Crystal & Space group & Case & Method & Result \\
\hline
gadolinium scandate & P3m1 & (3+3) SL & PBE & hole mass (harmonic mean over directions) 1.093 m_e; largest spin moment on one atom 6.750 μB \\
TaWMo4 & Cmmm & 1 + 1 superlattice & PET-MAD-S 1.6 (machine-learned potential) & bulk modulus 185 GPa \\
CsSnP & P6$_3$mc & - & LAK & energy of formation -0.40 eV per atom \\
Li$_2$SrTaNbO$_7$ & I4mm & (1+1) SL & MACE-MPA-0+D3(BJ) (machine-learned potential) & shear modulus (Hill average) 72.68 GPa; Young's modulus (Hill average) 181.0 GPa; highest zone-centre vibration of the computed cell 797.8 cm⁻¹; Poisson's ratio (Hill average) 0.245; longitudinal speed of sound in a polycrystal 6.204 km/s; transverse speed of sound in a polycrystal 3.604 km/s \\